DFT results

Crystal; Space group; Functional; Remark; Result
MoErB4; Cmmm, No. 65; DFT (PBE); -; volume 10 Å³/atom
AlIr2DySi; P4/nmm, No. 129; DFT (PBE); 4f moments left out; magnetization M 0.0 μ_B/atom